Simulation summary

Q: What does GGA-PBEsol give for Mn6CAs2 in P-31m, No. 162 (at 10 GPa)?
A: The transverse elastic wave velocity in the polycrystal is 2.701 km s⁻¹ and the θD^el is 406.1 K.

Task: estimate the MACE-MPA-0 (machine-learned potential) result for Cu2ZnGeTe4 in Ama2, No. 40.
Answer: transverse elastic wave velocity in the polycrystal 1.772 km s⁻¹ and θD^el 193.8 K

Q: What does GGA-PBEsol give for GdCoAl5 in P4/mmm, No. 123?
A: The transverse elastic wave velocity in the polycrystal is 3.892 km s⁻¹ and the θD^el is 498.0 K.

Q: What does SevenNet-l3i5 (machine-learned potential) give for BaFeCoP2 in C2?
A: The transverse elastic wave velocity in the polycrystal is 2.771 km s⁻¹ and the θD^el is 350.6 K.

Q: What does r²SCAN give for Al4N3P in Amm2, No. 38?
A: The transverse elastic wave velocity in the polycrystal is 5.497 km s⁻¹ and the θD^el is 781.5 K.

Q: What does r²SCAN give for Cr7Pb in I4/mmm, No. 139 (remark: doubtful: it relaxed to a cell whose proportions differ from the given one's by over 8%)?
A: The transverse elastic wave velocity in the polycrystal is 2.909 km s⁻¹ and the θD^el is 379.7 K.

Task: estimate the PET-OMAD-S (machine-learned potential) result for ordered Ta0.5Nb0.5Al3 in Cmmm, No. 65.
Answer: transverse elastic wave velocity in the polycrystal 3.859 km s⁻¹ and θD^el 508.1 K

Task: estimate the GGA-PBEsol result for Ca2MgTe3 in Immm, No. 71.
Answer: transverse elastic wave velocity in the polycrystal 2.374 km s⁻¹ and θD^el 254.0 K